| Formula | Symmetry | Method | Result |
|---|---|---|---|
| AuCsO2 | Cmcm | r²SCAN | electron mass (along c) 0.81 m_e; electron mass (along a) 6.1 m_e; electron mass (along b) 29 m_e |
| InTlP2S6 | P-1 | r2SCAN+rVV10 | electron mass (at 30° from [101]) 0.67 m_e; electron mass (at 6° from [10−1]) 0.71 m_e; electron mass (at 8° from the normal to the ac plane) 1.4 m_e |
| VPb3Cl8 | C222 | r2SCAN+U+rVV10 | electron mass (along c) 0.30 m_e; electron mass (along a) 0.38 m_e; electron mass (along b) 3.1 m_e |
| PbRhPuO6 | P-31c | r²SCAN | electron mass (in the ab plane) 4.8 m_e |
| MgCuNa2Br5 | Cmc21 | r2SCAN+rVV10 | electron mass (along a) 0.29 m_e; electron mass (along c) 0.29 m_e; electron mass (along b) 0.32 m_e |
| FeYF6 | R-3 | r2SCAN+U | electron mass (in the ab plane) 41 m_e |
| BiHo2Na3O6 | C2/m | r²SCAN | electron mass (at 17° from c) 2.9 m_e; electron mass (along b) 4.6 m_e; electron mass (at 17° from the normal to the bc plane) 6.2 m_e |
| C12H16N2 | P21/c | r2SCAN+rVV10 | electron mass (at 5° from c) 8.0 m_e; electron mass (along b) 12 m_e |
| C14H8Cl2N2O | P-1 | r2SCAN+rVV10 | electron mass (at 7° from c) 2.5 m_e; electron mass (at 9° from the normal to the bc plane) 4.8 m_e; electron mass (at 5° from the normal to the ac plane) 15 m_e |
| PuPO4F | Pnma | r²SCAN | electron mass (along b) 7.3 m_e; electron mass (along a) 8.0 m_e; electron mass (along c) 22 m_e |
| Ti2NiPdGe2 | Pm | r²SCAN | electron mass (at 16° from the normal to the bc plane) 0.83 m_e; electron mass (along b) 1.3 m_e; electron mass (at 16° from c) 1.4 m_e |
| NdNiB5O10 | P21/c | r2SCAN+U | electron mass (along b) 36 m_e |
| FeYBa2O5 | Cmc21 | r2SCAN+U | electron mass (along c) 12 m_e; electron mass (along a) 34 m_e |
| CoZnPbF6 | P-31c | r2SCAN+U | electron mass (in the ab plane) 10 m_e; electron mass (along c) 24 m_e |
| Bi4MnSe7 | C2/m | r2SCAN+rVV10 | electron mass (along b) 0.11 m_e; electron mass (at 6° from a) 0.20 m_e; electron mass (at 6° from the normal to the ab plane) 0.62 m_e |
| Cr4Gd4O11 | P1 | r2SCAN+U | electron mass (at 16° from [1−10]) 0.89 m_e; electron mass (at 14° from [110]) 1.6 m_e; electron mass (at 2° from c) 7.8 m_e |